DFT results

We ran PBEsol on Al4As3Sb (space group Amm2) and found that its lowest zone-centre optic mode frequency (negative when imaginary) is 51.91 cm⁻¹.

When cadmium germanium nitride (CdGeN2) (space group I-42d, #122) is calculated with HSE06, the calculated energy band gap is 2.06 eV.

When Ga3InP4 (space group Pmm2, #25) is calculated with PBEsol, the calculated energy band gap is 1.26 eV.

When sodium oxide (Na2O) (space group P-3m1, #164) is calculated with PBE0, the calculated minimum direct band gap is 2.532 eV.